Computed values

Ba4In3 (C2/c)
functional: r2SCAN
average Bader volume per Ba atom: 35.2 Å³
average Bader volume per In atom: 47.3 Å³

Tl3GeTe3 (P-1)
functional: r2SCAN+rVV10
calculated direct band gap: 0.81 eV
calculated band gap including spin-orbit coupling: 0.68 eV

ScPt7P2 (I4/mmm)
functional: r2SCAN
calculated band gap including spin-orbit coupling: 0.00 eV

ScPd2Zn10 (Fmmm)
functional: r2SCAN
width of the hyperbolic region: 0.00 eV
mean interband ε″ (800–2500 nm): 53

Sc2Cr4Fe3C3 (C2/c)
functional: r2SCAN
net spin moment: 0.0 μ_B/atom

Yb3Ag2Al7 (R-3m)
functional: r2SCAN
ytterbium 5d density of states at the Fermi energy per eV per ytterbium atom: 0.56
ytterbium 4f density of states at the Fermi energy per eV per ytterbium atom: 1.09
silver 4d density of states at the Fermi energy per eV per silver atom: 0.045
aluminum 3p density of states at the Fermi energy per eV per aluminum atom: 0.28

CaIrO3 (Cmcm)
functional: HSE06
minimum electron effective mass m*e,min over all directions: 2.0 m_e
electron DOS mass mde: 7.6 m_e
effective density of states at the conduction band edge at room temperature: 5.3e+20 cm⁻³
hole mass: 3.5 m_e
smallest principal hole effective mass: 1.4 m_e
largest eigenvalue of the hole effective mass tensor: 43 m_e

PaPtBe (P63/mmc)
functional: r2SCAN
lightness in the CIE L*a*b* color space: 78
CIELAB a* (+ red, − green): 2
b* coordinate in CIELAB colour space: 3
chroma C*: 3